When CuAuCa2 (Amm2) is calculated with LAK (remark: doubtful: it includes the strain energy of another functional's geometry), the formation enthalpy is -0.5 eV per atom.
We ran DFT (r2SCAN) on NbAlO4 (I41md) and found that its formation enthalpy is -3.0 eV per atom.
We ran MACE-MPA-0 (machine-learned potential) on CuBe5 (F-43m) and found that its formation enthalpy is -0.1 eV per atom.
When Au3SiF7 (Cm) is calculated with DFT (r2SCAN) (remark: doubtful: it includes the strain energy of another functional's geometry), the formation enthalpy is -1.8 eV per atom.
We ran SCAN+rVV10 on HfWO4 (Imm2) (remark: doubtful: it includes the strain energy of another functional's geometry) and found that its formation enthalpy is -2.5 eV per atom.
We ran DFT (PBEsol) on Zn2SnSe4 (I-4) and found that its formation enthalpy is -0.5 eV per atom.
We ran RPA@r²SCAN on GaMnTi (I4mm) (remark: doubtful: it includes the strain energy of another functional's geometry) and found that its formation enthalpy is -0.4 eV per atom.
We ran OFR2 on MnPt2Ga (Fm-3m) and found that its formation enthalpy is -0.5 eV per atom.
We ran PET-OMat-S (machine-learned potential) on GaRhNbLi (F-43m) and found that its formation enthalpy is -0.5 eV per atom.
We ran DFT (r2SCAN) on Al2AuS3I (Cm) and found that its formation enthalpy is -0.9 eV per atom.
When CuAu-ordered Ga2AsSb is calculated with DFT (LDA), the formation enthalpy is -0.2 eV per atom.
When W3MoS4Se4 (P1) is calculated with r²SCAN+rVV10, the formation enthalpy is -0.8 eV per atom.
We ran hybrid DFT (HSE06) on HfWS2Te2 (P3m1) (remark: doubtful: it includes the strain energy of another functional's geometry) and found that its formation enthalpy is -0.7 eV per atom.
When Zn3Se2Te (P3m1) is calculated with DFT (PBEsol), the formation enthalpy is -0.6 eV per atom.
When CaH2 (Pnma) is measured, the formation enthalpy is -186.2 kJ/mol, or -0.6433 eV/atom (298 K). When hexagonal CaH2 (initial space group Cmcm) is calculated with SCAN+rVV10, the formation enthalpy is -0.6 eV per atom.
When ZrSi3CGe3 (Amm2) is calculated with mBEEF (remark: doubtful: the cell isn't fully relaxed), the formation enthalpy is 0.2 eV per atom.